Calculated properties

r2SCAN+D3(BJ) gives C10H8BrN3O2 in P21/m (+2% biaxial strain in the (001) plane, other dimensions held) a mean distance to the nearest neighbour of 1.202 Å, a shortest distance from N to its first shell of neighbours of 1.235 Å and a longest distance from N to its first shell of neighbours of 1.433 Å. DFT-r2SCAN gives Sr4In3Al in Pmm2 (+2.4% shear strain between [100] and [001]) a mean distance to the nearest neighbour of 3.227 Å, a shortest distance from Al to its first shell of neighbours of 2.965 Å and a longest distance from Al to its first shell of neighbours of 2.965 Å. DFT-PBEsol gives the Co-Pd-Ni compound CoPdNi4 in C2/m (+3% axial strain along [100] at fixed cross-section) a mean distance to the nearest neighbour of 2.473 Å, a shortest distance from Pd to its first shell of neighbours of 2.531 Å and a longest distance from Pd to its first shell of neighbours of 2.599 Å. DFT-r2SCAN predicts that CsMg3ZnPAs2 in Pmm2 (-1.5% biaxial strain in the (010) plane, other dimensions held) has a mean distance to the nearest neighbour of 2.710 Å, a shortest distance from Zn to its first shell of neighbours of 2.470 Å and a longest distance from Zn to its first shell of neighbours of 3.165 Å.